Simulation summary

DFT (LDA) run on TiO2 [Pnma, no. 62] (remark: doubtful: it includes the strain energy of another functional's geometry) finished: relative energy (anatase structure taken as zero) = 109.1 meV per atom